Calculated properties

At the r2SCAN+rVV10 with HSE06 band edges level, Pnma SrHfO3(001) on F-43m AgI(110) shows a band offset VBM(SrHfO₃) − VBM(AgI) of -1.69 eV and a band offset CBM(SrHfO₃) − CBM(AgI) of 1.78 eV.